First-principles data

crystal & space group & case & method & remark & result \\
\hline
Pt$_{3}$HgIn$_{2}$ & No. 123 & - & r2SCAN meta-GGA & - & lowest zone-center optical phonon frequency (negative if imaginary) 36.68 1/cm \\
TiAg2Al & Fm-3m & - & RPA@r2SCAN & - & ΔE$_{f}$ -0.08 eV atom⁻¹ \\
lithium hexafluoromolybdate(IV) & No. 149 & biaxial ε$_{∥}$ = -1%, (0001) plane & rSCAN & - & magnetization M 0.22 μB per atom \\
BaIn$_{2}$O$_{4}$ & No. 11 & biaxial ε$_{∥}$ = +1.6%, (100) plane & r2SCAN meta-GGA & - & strain energy E$_{s}$ 4.378 meV atom⁻¹; ⟨σ$_{∥}$⟩ (tension positive) 2.935 GPa \\
Ir$_{7}$Fe$_{2}$ & No. 162 & - & PET-OMat-S (machine-learned potential) & not the ground state & lowest zone-center optical phonon frequency (negative if imaginary) 80.11 1/cm \\
ordered Hg$_{0.25}$Zn$_{0.75}$S & No. 156 & - & MN12-SX & - & calculated min. direct gap 1.761 eV; hole effective mass (harmonic mean over directions) 0.532 m_0 \\
LaSc$_{3}$As$_{4}$Se$_{4}$ & No. 6 & in the LaSc$_{3}$As$_{4}$Te$_{4}$ lattice & HSE06 hybrid DFT & - & ⟨d$_{NN}$⟩ 2.804 Å; average distance from the Se site to its 7 nearest neighbors 3.132 Å \\
Co2Cu4AgAl & Pmm2 & - & EAM (force field) & - & volume 13.1 Å3/atom \\